crystal & space group & case & method & remark & result \\
\hline
AgRbSiF6 & P312 & O_i^{×} defect, supercell size: 27 atoms, reference: pure elements & AM05 & doubtful: it includes the strain energy of another functional's geometry & defect formation enthalpy ΔH_f 1.6 eV \\
YLa2Mg & C2/m & V_Y^{×} defect, supercell size: 32 atoms, reference: pure elements & r2SCAN+SOC & doubtful: it includes the strain energy of another functional's geometry & defect formation enthalpy ΔH_f 1.7 eV \\
Al8RuFe3Ti4 & P-43m & - & MACE-MPA-0+D3(BJ) (machine-learned potential) & - & atomic volume 14 Å^3/atom \\
ordered In0.5Al0.5Se & P-1 & (1 0 0)-oriented surface, d_slab = 14.8 Å & DFT (r2SCAN) & - & valence band maximum below the vacuum level 5.0 eV \\